Calculated properties

tetragonal InSc2BSb4 (P-4m2) by r²SCAN -> formation energy 0.0 eV/atom
triclinic C8H5ClAs4 (P-1) by HSE06+D3(BJ) -> calculated minimum vertical band gap 2.131 eV
SrCaIrPtSn4 (Amm2), +0.5% biaxial strain in the (001) plane by PBEsol -> D(E) averaged from about 0.2 eV below to about 0.2 eV above EF 0.387 states/eV per atom, strain-induced change in total energy 0.646 meV per atom, average in-plane stress (tensile positive) 0.846 GPa
SrTi2V2O9 (P1) by r²SCAN -> largest atomic spin magnetic moment 1.010 μB
cubic GaFe (Pm-3m) by PBEsol -> ρ 8.970 g/cc, avg. NN distance rNN 2.472 Å, a 2.854 Å, average distance from the Ga site to its 12 nearest neighbors 2.599 Å
tetragonal Ir3Co (I4/mmm), -1% strain applied along the [001] axis by PBEsol -> a 3.759 Å, length of lattice vector c 7.442 Å, ρ 20.07 g/cc, avg. NN distance rNN 2.645 Å, shortest Co–neighbor distance in the first coordination shell 2.645 Å, d_max from Co to its first coordination shell 2.658 Å
monoclinic InZnI3 (C2/m) by HSE06 -> calculated minimum vertical band gap 3.381 eV, median optical excitation energy 5.922 eV
CaAuGa6 (P4/mmm), -1.5% biaxial strain in the (001) plane by r²SCAN -> volume per atom 19 Å³/atom